First-principles data

According to r2SCAN+rVV10, perovskite SrTiO3:La,Al (1 La_Sr + 1 Al_Ti per 4 f.u.) (lowest arrangement found, (111) film at 0% biaxial strain, space group P1, pseudocubic axes a ≤ b ≤ c) (remark: this method missed its lab check; functionals disagree on how polar it is; for one orientation of the dopants; r2SCAN+rVV10 missed a lab check of how strain shifts anatase's soft mode; omits the quantum motion that keeps real SrTiO3 non-polar) has a soft-mode frequency along a of 88 cm-1, a soft-mode frequency along b of 35 cm-1, a soft-mode frequency along c of 169 cm-1, a soft-mode share of the ionic permittivity along a of 0.12, a soft-mode share of the ionic permittivity along b of 0.24 and a soft-mode share of the ionic permittivity along c of 0.53.
According to DFT (PBEsol), perovskite-phase SrHfO3 with Hf and O vacancies (1 and 2, respectively, per 8 formula units) (lowest arrangement found, stress-free, space group P1, pseudocubic axes a ≤ b ≤ c) (remark: the same calculation in r2SCAN+rVV10 missed its lab check) has a soft-mode frequency along a of 219 cm-1, a soft-mode frequency along b of 55 cm-1, a soft-mode frequency along c of 198 cm-1, a soft-mode share of the ionic permittivity along a of 0.09, a soft-mode share of the ionic permittivity along b of 0.11 and a soft-mode share of the ionic permittivity along c of 0.11.
At the r2SCAN+rVV10 level, perovskite SrTiO3 with 1 La for Sr and 1 Sc for Ti in 8 formula units (one quasi-random cell, stress-free, space group R3, pseudocubic axes a ≤ b ≤ c) (remark: this method missed its lab check; the cell is polar, so this may be a frozen ferroelectric's response; omits the quantum motion that keeps real SrTiO3 non-polar) shows a soft-mode frequency along a of 126 cm-1, a soft-mode frequency along b of 126 cm-1, a soft-mode frequency along c of 126 cm-1, a soft-mode share of the ionic permittivity along a of 0.12, a soft-mode share of the ionic permittivity along b of 0.12 and a soft-mode share of the ionic permittivity along c of 0.12.
According to r2SCAN+rVV10, rutile TiO2 with 1 Ti replaced by Ga and 1 interstitial lithium in a supercell of 8 formula units (lowest arrangement found, stress-free, space group P-1, the ideal rutile cell's axes a ≤ b) (remark: this method missed its lab check; undoped rutile TiO2 comes out much too soft) has a soft-mode frequency along a of 35 cm-1, a soft-mode frequency along b of 35 cm-1, a soft-mode frequency along c of 119 cm-1, a soft-mode share of the ionic permittivity along a of 0.65, a soft-mode share of the ionic permittivity along b of 0.28 and a soft-mode share of the ionic permittivity along c of 0.27.
At the DFT (PBEsol) level, rutile TiO2 (stress-free, space group I212121, the ideal rutile cell's axes a ≤ b) (remark: the same calculation in r2SCAN+rVV10 missed its lab check; its symmetry isn't settled; undoped rutile TiO2 comes out much too soft) shows a soft-mode frequency along a of 105 cm-1, a soft-mode frequency along b of 105 cm-1, a soft-mode frequency along c of 75 cm-1, a soft-mode share of the ionic permittivity along a of 0.49, a soft-mode share of the ionic permittivity along b of 0.49 and a soft-mode share of the ionic permittivity along c of 1.
At the r2SCAN+rVV10 level, In/Sb co-substituted rutile TiO2 (2 In and 2 Sb per 8 f.u., each replacing one Ti) (lowest arrangement found, stress-free, space group C2/m, the ideal rutile cell's axes a ≤ b) (remark: this method missed its lab check; functionals disagree on whether it's polar; undoped rutile TiO2 comes out much too soft) shows a soft-mode frequency along a of 21 cm-1, a soft-mode frequency along b of 21 cm-1, a soft-mode frequency along c of 21 cm-1, a soft-mode share of the ionic permittivity along a of 0.12, a soft-mode share of the ionic permittivity along b of 0.12 and a soft-mode share of the ionic permittivity along c of 0.99.
According to DFT-LDA, rutile TiO2 ((001) film clamped to the lattice of WO2, space group I-4, the ideal rutile cell's axes a ≤ b) (remark: the same calculation in r2SCAN+rVV10 missed its lab check; r2SCAN+rVV10 missed a lab check of how strain shifts anatase's soft mode; undoped rutile TiO2 comes out much too soft) has a soft-mode frequency along a of 148 cm-1, a soft-mode frequency along b of 148 cm-1, a soft-mode frequency along c of 212 cm-1, a soft-mode share of the ionic permittivity along a of 0.38, a soft-mode share of the ionic permittivity along b of 0.38 and a soft-mode share of the ionic permittivity along c of 0.20.
At the DFT-LDA level, (K, Ta) co-doped Ruddlesden-Popper Sr3Ti2O7 (1 K on Sr sites and 1 Ta on Ti sites per 2 formula units) (lowest arrangement found, stress-free, space group C2, the ideal Ruddlesden-Popper cell's axes a ≤ b) (remark: the same calculation in r2SCAN+rVV10 missed its lab check; the cell is polar, so this may be a frozen ferroelectric's response; its symmetry isn't settled) shows a soft-mode frequency along a of 107 cm-1, a soft-mode frequency along b of 92 cm-1, a soft-mode frequency along c of 315 cm-1, a soft-mode share of the ionic permittivity along a of 0.17, a soft-mode share of the ionic permittivity along b of 0.15 and a soft-mode share of the ionic permittivity along c of 0.18.
At the r2SCAN+rVV10 level, a rutile TiO2/SiO2 (110) superlattice (1 and 3 cation planes in turn, stress-free, space group Pmm2, the ideal rutile cell's axes a ≤ b) (remark: this method missed its lab check; undoped rutile TiO2 comes out much too soft) shows a soft-mode frequency along a of 352 cm-1, a soft-mode frequency along b of 352 cm-1, a soft-mode frequency along c of 140 cm-1, a soft-mode share of the ionic permittivity along a of 0.38, a soft-mode share of the ionic permittivity along b of 0.38 and a soft-mode share of the ionic permittivity along c of 0.15.
At the DFT-LDA level, a rutile TiO2/HfO2 (001) superlattice (7 and 1 cation planes in turn, stress-free, space group Pmna, the ideal rutile cell's axes a ≤ b) (remark: the same calculation in r2SCAN+rVV10 missed its lab check; undoped rutile TiO2 comes out much too soft) shows a soft-mode frequency along a of 54 cm-1, a soft-mode frequency along b of 54 cm-1, a soft-mode frequency along c of 74 cm-1, a soft-mode share of the ionic permittivity along a of 0.23, a soft-mode share of the ionic permittivity along b of 0.23 and a soft-mode share of the ionic permittivity along c of 0.16.
At the DFT (PBEsol) level, the anatase polymorph of TiO2 with substitution of 1 Ti by Be and 2 O by F in every 8 formula units (lowest arrangement found, stress-free, space group P1, the ideal anatase cell's axes a ≤ b) (remark: the same calculation in r2SCAN+rVV10 missed its lab check; the cell is polar, so this may be a frozen ferroelectric's response) shows a soft-mode frequency along a of 129 cm-1, a soft-mode frequency along b of 229 cm-1, a soft-mode frequency along c of 343 cm-1, a soft-mode share of the ionic permittivity along a of 0.13, a soft-mode share of the ionic permittivity along b of 0.19 and a soft-mode share of the ionic permittivity along c of 0.16.
At the r2SCAN+rVV10 level, Ca3Zr2O7 in the Ruddlesden-Popper structure ((001) film at 0% biaxial strain, space group Cmc21, the ideal Ruddlesden-Popper cell's axes a ≤ b) (remark: this method missed its lab check; r2SCAN+rVV10 missed a lab check of how strain shifts anatase's soft mode) shows a soft-mode frequency along a of 103 cm-1, a soft-mode frequency along b of 103 cm-1, a soft-mode frequency along c of 91 cm-1, a soft-mode share of the ionic permittivity along a of 0.11, a soft-mode share of the ionic permittivity along b of 0.11 and a soft-mode share of the ionic permittivity along c of 0.22.
According to r2SCAN+rVV10, anatase SnO2 (stress-free, space group I41/amd, the ideal anatase cell's axes a ≤ b) (remark: this method missed its lab check) has a soft-mode frequency along a of 261 cm-1, a soft-mode frequency along b of 261 cm-1, a soft-mode frequency along c of 444 cm-1, a soft-mode share of the ionic permittivity along a of 0.61, a soft-mode share of the ionic permittivity along b of 0.61 and a soft-mode share of the ionic permittivity along c of 1.
According to r2SCAN+rVV10, the perovskite compound LaLuO3 ((001) film at -3% biaxial strain, space group P21/m, pseudocubic axes a ≤ b) (remark: this method missed its lab check; r2SCAN+rVV10 missed a lab check of how strain shifts anatase's soft mode) has a soft-mode frequency along a of 141 cm-1, a soft-mode frequency along b of 74 cm-1, a soft-mode frequency along c of 72 cm-1, a soft-mode share of the ionic permittivity along a of 0.17, a soft-mode share of the ionic permittivity along b of 0.25 and a soft-mode share of the ionic permittivity along c of 0.23.
At the DFT-LDA level, the anatase polymorph of TiO2 with substitution of 1 Ti by Al and 1 O by Cl in every 16 formula units (lowest arrangement found, stress-free, space group P1, the ideal anatase cell's axes a ≤ b) (remark: the same calculation in r2SCAN+rVV10 missed its lab check; the cell is polar, so this may be a frozen ferroelectric's response) shows a soft-mode frequency along a of 267 cm-1, a soft-mode frequency along b of 63 cm-1, a soft-mode frequency along c of 343 cm-1, a soft-mode share of the ionic permittivity along a of 0.21, a soft-mode share of the ionic permittivity along b of 0.18 and a soft-mode share of the ionic permittivity along c of 0.13.
At the DFT-LDA level, Be-substituted rocksalt MgO (4 Be_Mg per 16-f.u. cell) (one quasi-random cell, (001) film at -1% biaxial strain, space group P1, pseudocubic axes a ≤ b) (remark: the same calculation in r2SCAN+rVV10 missed its lab check; r2SCAN+rVV10 missed a lab check of how strain shifts anatase's soft mode) shows a soft-mode frequency along a of 395 cm-1, a soft-mode frequency along b of 395 cm-1, a soft-mode frequency along c of 404 cm-1, a soft-mode share of the ionic permittivity along a of 0.12, a soft-mode share of the ionic permittivity along b of 0.08 and a soft-mode share of the ionic permittivity along c of 0.11.